DFT results

Q: What does DD-RSH-CAM give for Ti on Ge's site in α-GeSe [Pnma] (remark: this method missed its lab check on levels)?
A: The zero phonon line (electron capture at charge +1) is 0.82 eV.

Task: estimate the ωB97M-V//ωB97X-D3(BJ) result for the gas-phase dissociative ionization e⁻ + GaMe3(SMe2) → GaMe3⁺ + Me2S + 2 e⁻ (remark: not checked against measurements).
Answer: thermochemical threshold energy at 0 K 9.11 eV

Q: What does PBE0-D3(BJ) give for the gas-phase reaction MgCp(SMe) → MgCp + SMe (remark: not checked against measurements)?
A: The bond dissociation enthalpy at 298 K is 304.5 kJ/mol and the reaction entropy at 298 K and 1 bar is 133 J/(mol K).

Task: estimate the BEEF-vdW on rev-vdW-DF2 geometries result for an ordered monolayer of the silanetriol C8H20O3Si (O-H* + R-Si(OH)3 → O-Si(OH)2R* + H2O, R = octyl) on α-SiO2(0001) (quartz) bearing 9.7 geminal Si-OH groups per nm² (packing density 4.87 molecules/nm², 1 per supercell) (remark: this kind of calculation missed its lab check; such changes were mostly too negative; the silanes aren't cross-linked).
Answer: change in work function on coating (the step in the vacuum level, with no band bending) -0.96 eV

Q: What does r²SCAN on r²SCAN+rVV10 geometries give for a Cl atom (bonded to Mo, and to Zr of the surface; one of 2 alike) of intact adsorbed MoO2Cl2 on clean (-111) face of ZrO2 in the monoclinic phase (adsorption density 0.75 nm⁻²) (remark: at best metastable, as a reacted form is lower)?
A: The Bader charge of Cl (ground state) is -0.61 e, the Bader charge of Cl (with the core hole, counting its charge) is 0.05 e and the adsorbate's gain of Bader electrons with the core hole (which overstates the charge transfer) is 0.24.

Task: estimate the r²SCAN+rVV10 result for a bilayer of α-In2Se3 (fourfold side down) on α-In2Se3 (fourfold side up) in AcBbA BcCaB stacking (at -1% biaxial strain, sites lettered from the bottom, anions in capitals) (remark: not checked against measurements; a layer's own planes slip at some shifts, so it may keep its form only by symmetry).
Answer: valence band maximum relative to the vacuum above (at 0.26 of the way from Γ to M) -6.639 eV, share of the valence band maximum on layer 1 from the bottom 9 %, share of the valence band maximum on layer 2 from the bottom 91 %, conduction band minimum relative to the vacuum above (at Γ) -5.688 eV, share of the conduction band minimum on layer 1 from the bottom 49 % and share of the conduction band minimum on layer 2 from the bottom 51 %

Q: What does r²SCAN with semicore states give for an O atom (bonded to 3 Ga at 1.86 to 1.97 Å) in amorphous Ga2O3 (defect-free, quenched sample 1) (remark: such values missed their lab check; a learned potential made the glass)?
A: The quadrupole coupling C_Q of ¹⁷O is 3.77 MHz.

Q: What does RPBE//rev-vdW-DF2 give for an adlayer of CH3 on Si-terminated hexagonal MoSi2(10-11) (1.07 nm² cell) (remark: not checked against measurements; the surface itself rearranges; at best metastable in rev-vdW-DF2; may be far too high, as forms that rebuild the surface were set aside)?
A: The mean adsorption energy per adsorbate (negative if bound) (13.1 per nm²) is -0.93 eV.